Simulation summary

Within r2SCAN meta-GGA, K2MgCl2F2 (space group I4/mmm) is found to have a volume of 19.4 Å³ per atom.
Within r2SCAN+rVV10, monoclinic Te8Se (space group No. 5) is found to have a volume of 33.4 Å³ per atom.
Within G₀W₀@r2SCAN, rhombohedral SnP2S6 (space group No. 146) is found to have a least direct gap by G0W0 from r2SCAN of 2.67 eV and an excess of the least direct gap over the band gap by G0W0 from r2SCAN of 0.24 eV.
Within r2SCAN meta-GGA, orthorhombic RbPtH (space group No. 63) is found to have a net moment of 0.00 μB per atom.
Pb2MgWO6 (space group Fm-3m) was studied in r2SCAN meta-GGA, where its energy of formation equals -2.10 eV per atom.
Within r2SCAN+rVV10, monoclinic BaSeF (space group No. 12) is found to have a density of 5.33 g/cm³, an energy above competing phases of 23 meV/atom and a cohesive energy of 4.86 eV/atom.
Within r2SCAN+rVV10, WMoOBr3Cl4 (space group P1) is found to have a largest atomic moment of 1.91 μB and a magnetisation of 0.00 T.
hexagonal Li2BeGe (space group No. 194) was studied in r2SCAN meta-GGA, where its energy of formation equals -0.30 eV per atom.
Within r2SCAN+rVV10, rhombohedral NiMnS2 (space group No. 160) is found to have an energy of formation of -0.71 eV per atom.
orthorhombic CsNaSn2 (space group No. 61) was studied in r2SCAN meta-GGA, where its energy of formation equals -0.35 eV per atom.
monoclinic Bi2NiFeO6 (space group No. 7) was studied in r2SCAN+U, where its density equals 8.61 g/cm³.
Within r2SCAN meta-GGA, monoclinic ThOF2 (space group No. 11) is found to have a net moment of 0.00 μB per atom.
Within r2SCAN+rVV10, orthorhombic Ag2HgP2 (space group No. 63) is found to have an energy above competing phases of 27 meV/atom.
Within r2SCAN meta-GGA, monoclinic ThTi2N4 (space group No. 11) is found to have a volume of 13.5 Å³ per atom.
tetragonal CoFe2Se4 (space group No. 82) was studied in r2SCAN+rVV10, where its volume equals 22.6 Å³ per atom.
Within HSE06 hybrid DFT, orthorhombic Cs2VAsO5 (space group No. 28) is found to have a calculated band gap of 2.94 eV.